DFT results

PET-OMat-S+D3(BJ) (machine-learned potential) predicts that SrMg2H6 (space group P-31m) has an average volume per atom of 13 Å^3/atom.

rVV10 gives TaSnSe4 (space group C2/m) an average volume per atom of 26 Å^3/atom.

PET-OMat-S (machine-learned potential) gives BaCuZn2 (space group R3m) an average volume per atom of 24 Å^3/atom.

LDA gives InSb2 (space group P6/mmm) an average volume per atom of 27 Å^3/atom.